crystal & space group & case & theory & result \\
\hline
CaYPd6Au4 & Immm & - & r2SCAN & mean Y–neighbor distance (6 nearest neighbors) 3.093 Å \\
K$_2$BiIO$_6$ & #225 & - & LDA & minimum optical phonon frequency ω$_{min}$ at the Γ point (imaginary modes negative) -119.9 cm⁻¹ \\
La$_2$Rh$_2$Ag & #10 & - & PET-OMat-S (machine-learned potential) & V/N 24.0 A^3/atom \\
Ag2Cu3Al2 & C2/m & -3% uniaxial strain along [001], other dimensions held & r²SCAN-L & average DOS within approximately ±0.2 eV of the Fermi level 0.263 states/eV per atom \\